Simulation summary

Within r2SCAN+D3(BJ)-ATM, CaNb$_2$O$_6$ (010) (space group #12) (3.8 Å film) is found to have a surface formation energy of 0.93 J m-2.
Within vdW-DF2, AgAlS$_2$ (11-20) (space group #166) (12.3 Å film) (remark: doubtful: it includes the strain energy of another functional's geometry) is found to have a surface formation energy of 0.44 J m-2.
Within DFT-r2SCAN, CaS$_2$Sn (001) (space group #129) (11.4 Å film) is found to have a surface formation energy of 0.13 J m-2.
Within optB88-vdW, the (10-10) surface of TiIrPt (space group P63/mmc) (11.3 Å film) (remark: doubtful: it includes the strain energy of another functional's geometry) is found to have a surface formation energy of 2.27 J m-2.
Within DFT-r2SCAN, Pd$_5$Pt$_2$ (001) (space group #12) (6.1 Å film) is found to have a surface formation energy of 1.82 J m-2.
CuGaZn$_3$ (010) (space group #63) (17.2 Å film) was studied in HISS (remark: doubtful: it includes the strain energy of another functional's geometry), where its surface formation energy equals 1.02 J m-2.
Within HSE03+SOC, Pt$_2$Ti (010) (space group #71) (9.4 Å film) (remark: doubtful: it includes the strain energy of another functional's geometry) is found to have a surface formation energy of 2.74 J m-2.
Within DFT-r2SCAN, Al$_2$CoFe (110) (space group #225) (10.0 Å film) (remark: doubtful: it includes the strain energy of another functional's geometry) is found to have a surface formation energy of 2.19 J m-2.
Within r2SCAN+D3(BJ), the (11-20) surface of MgBeZnTe3 (space group P3m1) (10.6 Å film) (remark: doubtful: it includes the strain energy of another functional's geometry) is found to have a surface formation energy of 0.41 J m-2.
Within DFT-HSE06, C$_5$Hf$_4$Ti (100) (space group #87) (10.8 Å film) (remark: doubtful: it includes the strain energy of another functional's geometry) is found to have a surface formation energy of 2.61 J m-2.
Ru$_5$Ta$_4$Zn (110) (space group #123) (6.7 Å film) was studied in r2SCAN+SOC (remark: doubtful: it includes the strain energy of another functional's geometry), where its surface formation energy equals 2.35 J m-2.
Within SevenNet-l3i5 (machine-learned potential), the (10-11) surface of D019 Ti3Sn (space group P63/mmc) (3.4 Å film) is found to have a surface formation energy of 1.42 J m-2.